First-principles data

formula, space group, system, functional, theoretical band gap [eV]
Pb3Sn2SeTe4, R-3m, +1.6% biaxial strain in the (11-20) plane, hybrid DFT (HSE06), 0.6